Computed values

As1 Mg1 P1 Sn1 (Cc)
functional: HSE06
theoretical band-gap energy: 1.64 eV

Ba1 F6 Sn1 (R-3)
functional: rev-vdW-DF2
theoretical band-gap energy: 5.22 eV

PbVO3 (P4mm)
functional: HSE06
theoretical band-gap energy: 3.18 eV

Ga1 O6 Sc1 Zn3 (R3m)
functional: TASK
theoretical band-gap energy: 2.99 eV